Calculated properties

Task: estimate the GGA-PBE result for the Pb_{Sc} defect (site 1 of 2) in GaSc₃O₆ in R3̄ (1/12 substitution).
Answer: net spin moment of the cell 1 μB and largest spin moment on one atom 0.155 μB

Q: What does SevenNet-0 (machine-learned potential) give for ScCoSn in Fmmm (remark: doubtful: it relaxed to a cell whose proportions differ from the given one's by over 8%)?
A: The bulk modulus is 82 GPa.

Q: What does DFT-LDA give for a 2D slab of ZnPS₃ in C2/m (2-layer-thick film)?
A: The ionization energy is 6.2 eV.

Q: What does r²SCAN give for ZnAlInSe4 in I-4?
A: The shear modulus (Hill average) is 22.69 GPa, the Young's modulus (Hill average) is 57.30 GPa, the elastic constant C11 is 59.06 GPa, the elastic constant C12 is 35.17 GPa, the elastic constant C13 is 28.71 GPa and the elastic constant C33 is 59.42 GPa.

Q: What does DFT-LDA give for the Se_{Br} defect in vacancy-ordered double perovskite potassium bromoplatinate in Fm3̄m (1/24 substitution)?
A: The substitution energy is 2.1 eV.

Q: What does GGA-PBE give for ScAg₂ in I4/mmm?
A: The density of states within about 0.2 eV of the Fermi level is 0.419 states/eV per atom and the mean Fermi velocity is 5.032 10⁵ m/s.

Task: estimate the PBE+D3(BJ) result for the wurtzite aluminium arsenide(101̄0) surface in P6₃mc (d_slab = 7.0 Å).
Answer: calculated band gap 1.7 eV
When bulk AlAs (F-43m) is measured, the band gap is 2.15 eV (300 K).

Task: estimate the GGA-PBE result for the CGeSi₆(112̄0) surface in P3m1 (d_slab = 5.5 Å).
Answer: surface energy 0.8 J/m2

Task: estimate the GGA-PBE result for the V_{Ge}⁰ defect (site 2 of 2) in SnGe₃O₈ in Immm (cell size N_atoms = 36).
Answer: net spin moment of the cell 3.917 μB and largest spin moment on one atom 0.475 μB

Q: What does PBE+D3 give for AlIn₂P₂As in Cm?
A: The formation energy is -0.4 eV/atom.

Task: estimate the GGA-PBE result for a neutral Sb vacancy in Al3AsSb2 in Cm (under -1% of biaxial strain in the (001) plane, 30-atom cell) (remark: doubtful).
Answer: net spin moment of the cell 0.250 μB and largest spin moment on one atom 0.032 μB

Task: estimate the HSE06@PBE result for a 2D slab of delta-gallium(II) selenide (2-layer-thick film).
Answer: electron affinity 3.7 eV
Experimentally, GaSe (phase not stated) has an electron affinity of 3.35 eV.

Q: What does MS2 give for the I_{S} defect in chalcopyrite CuBS₂ (1/16 substitution) (remark: doubtful: it includes the strain energy of another functional's geometry)?
A: The substitution energy is 3.4 eV.

Q: What does rev-vdW-DF2 give for PbSnSe₃ in R3m?
A: The volume is 27 Å³/atom.

Task: estimate the MACE-MPA-0 (machine-learned potential) result for Sc2MgO4 in Fd-3m.
Answer: formation energy -3.4 eV/atom

Task: estimate the PET-OMAD-S (machine-learned potential) result for AlBP2 in C2/m.
Answer: volume 16 Å³/atom

Q: What does PBE+D3(BJ) give for Rb₂SeBr₃Cl₃ in R3̄m (remark: doubtful)?
A: The mean electron effective mass is 0.47 m_e.

Q: What does PBE+D3(BJ) give for the Cl_{S} defect in HfSSe in P3m1 (1/9 substitution)?
A: The lattice constant a is 3.644 Å, the lattice constant c is 5.960 Å, the mean distance from the doped site to its 3 nearest neighbours is 2.671 Å and the change in volume per atom is -0.080 %.

Q: What does GGA-PBE give for the WMoSi₄(010) surface in Cmmm (d_slab = 3.9 Å)?
A: The density of states within about 0.2 eV of the Fermi level is 1.126 states/eV per atom.

Q: What does GGA-PBE give for Si substituting for Ga in Cu2InGaSe4 in I-4 (1 in 4)?
A: The substitution energy is 1.6 eV.

Task: estimate the r2SCAN+rVV10 result for KMo₂AgC₂ in P6̄m2.
Answer: density of states within about 0.4 eV of the Fermi level 0.617 states/eV per atom

Q: What does GGA-PBEsol give for the rock-salt lead sulphide(001) surface (d_slab = 17.7 Å)?
A: The mean distance to the nearest neighbour is 2.768 Å, the distance between the film's outermost nuclei is 14.64 Å and the shortest distance between two atoms is 2.736 Å.

Task: estimate the PBE+U result for the F_{O} defect in titania in Fd3̄m (1/16 substitution) (remark: doubtful).
Answer: net spin moment of the cell 0.001 μB and largest spin moment on one atom 0.000 μB

Task: estimate the r2SCAN+rVV10 result for a 2D slab of chromium silicon tritelluride in R3̄ (1L nanosheet).
Answer: largest spin moment on one atom 3.196 μB